Computed values

We ran r²SCAN on Sn2PbSi in P-6m2 and found that its V/N is 32.5 Å³/atom.

When NaInZrF6 in P312 is calculated with HSE (remark: doubtful), the hole effective mass (harmonic mean over directions) is 2.160 m₀.